Computed values

When Pb8LiK7O12 (R3, No. 146) is calculated with r²SCAN, the volume is 21 Å³ per atom.